{"compound": "intermetallic ZrLi", "space_group": "Pm-3m, #221", "system": "with the lattice vectors of ZrRu", "method": "GGA-PBEsol", "D(E) averaged from about 0.2 eV below to about 0.2 eV above E_F [states/eV per atom]": 1.006, "mean magnitude of the group velocity on the Fermi surface [10⁵ m/s]": 3.358}
{"compound": "CuSn3O4", "space_group": "P4mm", "system": "+1% biaxial strain in the (001) plane", "method": "rev-vdW-DF2", "D(E) averaged from about 0.2 eV below to about 0.2 eV above E_F [states/eV per atom]": 0.225, "elastic strain energy [meV/atom]": 1.809, "avg. in-plane stress (+ = tension) [GPa]": 1.829}
{"compound": "AgCuNiSn", "space_group": "F-43m", "method": "GGA-PBE", "D(E) averaged from about 0.2 eV below to about 0.2 eV above E_F [states/eV per atom]": 0.416, "mean magnitude of the group velocity on the Fermi surface [10⁵ m/s]": 8.015}
{"compound": "TiOCl", "system": "sheet", "method": "r²SCAN", "D(E) averaged from about 0.2 eV below to about 0.2 eV above E_F [states/eV per atom]": 0.534}
{"compound": "IrSi2 (iridium silicide)", "space_group": "Fm-3m, #225", "system": "+1.2% uniaxial strain parallel to [001]", "method": "WC", "D(E) averaged from about 0.2 eV below to about 0.2 eV above E_F [states/eV per atom]": 0.344, "mean magnitude of the group velocity on the Fermi surface [10⁵ m/s]": 8.085}
{"compound": "MnNiP (manganese nickel phosphide)", "space_group": "P-62m, #189", "method": "RPBE", "D(E) averaged from about 0.2 eV below to about 0.2 eV above E_F [states/eV per atom]": 0.579, "near-E_F spin polarization [%]": -65.50, "maximum site-projected spin moment [μ_B]": 2.248}
{"compound": "Zr2VCN2", "space_group": "P3m1", "method": "GGA-PBEsol", "D(E) averaged from about 0.2 eV below to about 0.2 eV above E_F [states/eV per atom]": 0.412}
{"compound": "Mn3Co", "space_group": "P4/mmm", "method": "LDA (VWN)", "remark": "doubtful", "D(E) averaged from about 0.2 eV below to about 0.2 eV above E_F [states/eV per atom]": 1.233, "mean magnitude of the group velocity on the Fermi surface [10⁵ m/s]": 1.923, "near-E_F spin polarization [%]": 71.27, "maximum site-projected spin moment [μ_B]": 2.523}
{"compound": "NbReS2Se2", "space_group": "R3m", "system": "+2% biaxial strain in the (0001) plane", "method": "PBE+D3(BJ)", "remark": "doubtful: the average over energy may be far from the value at the Fermi level itself, and can even change the other way", "D(E) averaged from about 0.2 eV below to about 0.2 eV above E_F [states/eV per atom]": 0.654}
{"compound": "intermetallic GaAl", "space_group": "C2/m, #12", "system": "under biaxial strain of +2% in the (001) plane", "method": "r²SCAN", "remark": "doubtful: the k-mesh, or the interpolation on it, may be too coarse", "D(E) averaged from about 0.2 eV below to about 0.2 eV above E_F [states/eV per atom]": 0.353}
{"compound": "Sr2SnRuO6 (strontium tin ruthenium oxide)", "space_group": "C2/m, #12", "method": "GGA-PBE", "D(E) averaged from about 0.2 eV below to about 0.2 eV above E_F [states/eV per atom]": 0.494, "near-E_F spin polarization [%]": -99.78, "maximum site-projected spin moment [μ_B]": 1.383}
{"compound": "PbCdTe2 (lead cadmium telluride)", "space_group": "R-3m, #166", "system": "under biaxial strain of -1.5% in the (0001) plane", "method": "r²SCAN+rVV10", "D(E) averaged from about 0.2 eV below to about 0.2 eV above E_F [states/eV per atom]": 0.066}
{"compound": "Ga", "space_group": "Cmce", "method": "GGA-PBEsol", "D(E) averaged from about 0.2 eV below to about 0.2 eV above E_F [states/eV per atom]": 0.215}
{"compound": "LiNbSe3", "space_group": "R-3c", "system": "at 16 GPa", "method": "GGA-PBE", "remark": "doubtful", "D(E) averaged from about 0.2 eV below to about 0.2 eV above E_F [states/eV per atom]": 0.155}
{"compound": "intermetallic Y2Li2MgSn", "space_group": "P3m1, #156", "system": "with the lattice vectors of Y2Ag2MgSn", "method": "LDA", "D(E) averaged from about 0.2 eV below to about 0.2 eV above E_F [states/eV per atom]": 0.885}
{"compound": "B2 AlIr", "system": "with the lattice vectors of AlCu", "method": "GGA-PBE", "remark": "doubtful", "D(E) averaged from about 0.2 eV below to about 0.2 eV above E_F [states/eV per atom]": 0.259}